Simulation summary

* non-crystalline Si₃N₄ with 4.3 surface NH₂ and 4.3 surface NH per square nanometer, reaction MoCl5 → MoCl5* (in which the surface's Si-N bond parts), 1.16 nm² periodic slab, gas held at 10 Pa: transition-state theory on r2SCAN+rVV10 (remark: this method missed its lab check on sticking probabilities; includes a surface proton's move; its edge-sharing tetrahedra may be unusually reactive; one patch of a glass that a learned potential made; the product can fall back, so it assumes a further step that takes 1 s; the slab has a lower form; with estimated vibrations) log10 of the net rate per site in s⁻¹, ignoring competing reactions (150 °C) -9.4, log10 of the net rate per site in s⁻¹, ignoring competing reactions (250 °C) -7.6, log10 of the net rate per site in s⁻¹, ignoring competing reactions (350 °C) -6.4, log10 of the net rate per site in s⁻¹, ignoring competing reactions (450 °C) -5.5
* bare (0001) face of ruthenium, reaction HfCp(NMe2)3 → Hf(C5H5)(NMe2)2* + NMe2* (HfCp(NMe2)3 = (cyclopentadienyl)tris(dimethylamido)hafnium) at a full inhibitor layer of 1-hexyne (bound by BuCCH → C6H9* + ½ H2; 6.3 per nm²), 1.57 nm² periodic slab, gas held at 10 Pa: transition-state theory on rev-vdW-DF2//r2SCAN+rVV10 (remark: not checked against measurements; a surface atom is drawn up, over an unknown barrier; from a constrained structure, not a true saddle; the final products' energy is unknown; with estimated vibrations) log10 of the net rate per site in s⁻¹, ignoring competing reactions (150 °C) -116.8, log10 of the net rate per site in s⁻¹, ignoring competing reactions (250 °C) -95.8, log10 of the net rate per site in s⁻¹, ignoring competing reactions (350 °C) -81.6
* amorphous SiO₂ surface bearing 4.1 OH groups per nm², reaction Mo(CO)6 → Mo(CO)5* + CO at a full inhibitor layer of 2,2,6,6-tetramethyl-3,5-heptanedione (enol) (bound by Hthd + OH* → C11H19O2* + H2O; 1.4 per nm²), less one molecule per cell,, 1.45 nm² periodic slab, gas held at 10 Pa: transition-state theory on r2SCAN+rVV10 (remark: not checked against measurements; from a constrained structure, not a true saddle; one patch of a glass that a learned potential made; the slab has a lower form; with estimated vibrations) log10 of the net rate per site in s⁻¹, ignoring competing reactions (150 °C) -8.3, log10 of the net rate per site in s⁻¹, ignoring competing reactions (250 °C) -6.8, log10 of the net rate per site in s⁻¹, ignoring competing reactions (350 °C) -5.8
* bare TiN(100), reaction MoO2Cl2 → MoO2Cl2* (between the inhibitors) at a full inhibitor layer of benzotriazole (bound by benzotriazole → C6H4N3* + ½ H2; 5.0 per nm²), less one molecule per cell,, 1.78 nm² cell, gas at 10 Pa: transition-state theory on optB88-vdW//r2SCAN+rVV10 (remark: not checked against measurements; from a constrained structure, not a true saddle; its electronic state is in doubt; the top may be a constrained point on the way into the layer; with estimated vibrations) log10 of the net rate per site in s⁻¹, ignoring competing reactions (250 °C) -8.1, log10 of the net rate per site in s⁻¹, ignoring competing reactions (400 °C) -6.7, log10 of the net rate per site in s⁻¹, ignoring competing reactions (550 °C) -5.7
* bare (0001) face of cobalt, reaction Ru(tmm)(CO)3 → Ru(tmm)(CO)2* + CO* (Ru(tmm)(CO)3 = tricarbonyl(trimethylenemethane)ruthenium) at a full inhibitor layer of acetic acid (bound by AcOH → C2H3O2* + ½ H2; 6.8 per nm²), less one molecule per cell,, 1.47 nm² periodic slab, gas held at 10 Pa: transition-state theory on r2SCAN+rVV10 (remark: not checked against measurements; a spectator ligand has slipped on or left its metal; from a constrained structure, not a true saddle; other bonds change too; the inhibitors move aside, over an unknown barrier; the product can fall back, so it assumes a further step that takes 1 s; the top may be a constrained point on the way into the layer; with estimated vibrations) log10 of the net rate per site in s⁻¹, ignoring competing reactions (150 °C) -24.5, log10 of the net rate per site in s⁻¹, ignoring competing reactions (250 °C) -22.8, log10 of the net rate per site in s⁻¹, ignoring competing reactions (350 °C) -21.6
* amorphous HfO₂ surface bearing 6.7 OH groups per nm², reaction [C2H5S]* + HfCp(NMe2)3 → NMe2* + [C2H5S]Hf(C5H5)(NMe2)2 (HfCp(NMe2)3 = (cyclopentadienyl)tris(dimethylamido)hafnium) at a full inhibitor layer of ethanethiol (bound by EtSH + OH* → C2H5S* + H2O; 3.3 per nm²), less one molecule per cell,, 1.19 nm² periodic slab, gas held at 10 Pa: transition-state theory on r2SCAN+rVV10 (remark: not checked against measurements; a lower path may exist; from a constrained structure, not a true saddle; one patch of a glass that a learned potential made; the products lie above the transition state; the separated products may be too high; with estimated vibrations) log10 of the net rate per site in s⁻¹, ignoring competing reactions (150 °C) -5.6, log10 of the net rate per site in s⁻¹, ignoring competing reactions (250 °C) -5.9, log10 of the net rate per site in s⁻¹, ignoring competing reactions (350 °C) -6.1
* bare (110) face of molybdenum, reaction MoCl5 → MoCl4* + Cl* at a full inhibitor layer of methanethiol (bound by MeSH → CH3S* + ½ H2; 7.8 per nm²), less one molecule per cell,, 1.54 nm² periodic slab, gas held at 10 Pa: transition-state theory on optB88-vdW//r2SCAN+rVV10 (remark: not checked against measurements; each molecule is taken to wait as the bound ion; from a constrained structure, not a true saddle; the adsorbed precursor is ionized, so this holds only at about one per cell; the inhibitors move aside, over an unknown barrier; the product can fall back, so it assumes a further step that takes 1 s; with estimated vibrations) log10 of the net rate per site in s⁻¹, ignoring competing reactions (250 °C) -10.8, log10 of the net rate per site in s⁻¹, ignoring competing reactions (400 °C) -8.7, log10 of the net rate per site in s⁻¹, ignoring competing reactions (550 °C) -7.4
* bare W(110), reaction HfCp(NMe2)3 → C11H22HfN3* + H* (by C-H scission; HfCp(NMe2)3 = (cyclopentadienyl)tris(dimethylamido)hafnium) at a full inhibitor layer of bis(dimethylamino)dimethylsilane (bound by SiMe2(NMe2)2 → SiC4H12N* + C2H6N*; 1.3 per nm²), 1.48 nm² cell, gas at 10 Pa: transition-state theory on rev-vdW-DF2//r2SCAN+rVV10 (remark: not checked against measurements; assumes that the H is carried off; the inhibitors move aside, over an unknown barrier; with estimated vibrations) log10 of the net rate per site in s⁻¹, ignoring competing reactions (150 °C) -16.7, log10 of the net rate per site in s⁻¹, ignoring competing reactions (250 °C) -14.9, log10 of the net rate per site in s⁻¹, ignoring competing reactions (350 °C) -13.6
* amorphous Al₂O₃ surface bearing 7.2 OH groups per nm², reaction O-H* + Ru(EtCp)2 → O-Ru(EtCp)* + EtCpH (Ru(EtCp)2 = bis(ethylcyclopentadienyl)ruthenium), 1.11 nm² periodic slab, gas held at 10 Pa: transition-state theory on r2SCAN+rVV10 (remark: this method missed its lab check on sticking probabilities; includes a surface proton's move; one patch of a glass that a learned potential made; the slab has a lower form) log10 of the net rate per site in s⁻¹, ignoring competing reactions (150 °C) -13.5, log10 of the net rate per site in s⁻¹, ignoring competing reactions (250 °C) -11.3, log10 of the net rate per site in s⁻¹, ignoring competing reactions (350 °C) -9.8, log10 of the net rate per site in s⁻¹, ignoring competing reactions (450 °C) -8.8
* bare (111) face of copper, reaction Ru(tmm)(CO)3 → Ru(tmm)(CO)2* + CO* (Ru(tmm)(CO)3 = tricarbonyl(trimethylenemethane)ruthenium) at a full inhibitor layer of pyridine (bound by pyridine → C5H4N* + ½ H2; 4.7 per nm²), 1.48 nm² periodic slab, gas held at 10 Pa: transition-state theory on r2SCAN+rVV10 (remark: not checked against measurements; a higher saddle may lie on the way; a surface atom is drawn up, over an unknown barrier; an unconfirmed saddle; the product can fall back, so it assumes a further step that takes 1 s; with estimated vibrations) log10 of the net rate per site in s⁻¹, ignoring competing reactions (150 °C) -34.4, log10 of the net rate per site in s⁻¹, ignoring competing reactions (250 °C) -30.3, log10 of the net rate per site in s⁻¹, ignoring competing reactions (350 °C) -27.6
* amorphous Ta2O5 with 4.7 OH per nm², reaction [C4H9S]* + MoO2Cl2 → Cl* + [C4H9S]MoO2Cl at a full inhibitor layer of butanethiol (bound by BuSH + OH* → C4H9S* + H2O; 3.1 per nm²), 1.27 nm² cell, gas at 10 Pa: transition-state theory on r2SCAN+rVV10 (remark: not checked against measurements; an unconfirmed saddle; one patch of a glass that a learned potential made; the slab has a lower form; with estimated vibrations) log10 of the net rate per site in s⁻¹, ignoring competing reactions (250 °C) 2.6, log10 of the net rate per site in s⁻¹, ignoring competing reactions (400 °C) 1.7, log10 of the net rate per site in s⁻¹, ignoring competing reactions (550 °C) 1.1
* hydroxylated (-111) surface of monoclinic ZrO₂, with 4.5 bridging OH groups per nm², reaction Ru(tmm)(CO)3 → Ru(tmm)(CO)2* + CO (Ru(tmm)(CO)3 = tricarbonyl(trimethylenemethane)ruthenium) at a full inhibitor layer of 3-hexyne (bound by hexyne + H* → C6H11*; 3.0 per nm²), less one molecule per cell,, 1.33 nm² periodic slab, gas held at 10 Pa: transition-state theory on optB88-vdW//r2SCAN+rVV10 (remark: not checked against measurements; an unconfirmed saddle; the reference layer relaxed to a lower form; the separated products may be too high; with estimated vibrations) log10 of the net rate per site in s⁻¹, ignoring competing reactions (150 °C) -16.4, log10 of the net rate per site in s⁻¹, ignoring competing reactions (250 °C) -13.4, log10 of the net rate per site in s⁻¹, ignoring competing reactions (350 °C) -11.3
* amorphous TiO2 with 4.1 OH per nm², reaction HfCp(NMe2)3 → Hf(C5H5)(NMe2)2* + NMe2* (HfCp(NMe2)3 = (cyclopentadienyl)tris(dimethylamido)hafnium), 1.46 nm² cell, gas at 10 Pa: transition-state theory on r2SCAN+rVV10 (remark: this method missed its lab check on sticking probabilities; a higher saddle may lie on the way; one patch of a glass that a learned potential made; the adsorbed molecule has a nearly broken bond; the product can fall back, so it assumes a further step that takes 1 s; with estimated vibrations) log10 of the net rate per site in s⁻¹, ignoring competing reactions (150 °C) 1.1, log10 of the net rate per site in s⁻¹, ignoring competing reactions (250 °C) -0.7, log10 of the net rate per site in s⁻¹, ignoring competing reactions (350 °C) -3.5, log10 of the net rate per site in s⁻¹, ignoring competing reactions (450 °C) -5.5
* Mo native oxide, modeled as a-MoO₃ with 4.1 OH/nm², reaction O-[C3H9Si]* + HfCl4 → O-HfCl3* + [C3H9Si]Cl at a full inhibitor layer of (dimethylamino)trimethylsilane (bound by SiMe3(NMe2) + H* → SiC3H9* + C2H7N; 2.7 per nm²), less one molecule per cell,, 1.46 nm² periodic slab, gas held at 10 Pa: transition-state theory on ωB97M-V//r2SCAN+rVV10 (remark: not checked against measurements; one patch of a glass that a learned potential made; with estimated vibrations) log10 of the net rate per site in s⁻¹, ignoring competing reactions (150 °C) -10.6, log10 of the net rate per site in s⁻¹, ignoring competing reactions (250 °C) -7.6, log10 of the net rate per site in s⁻¹, ignoring competing reactions (350 °C) -6.4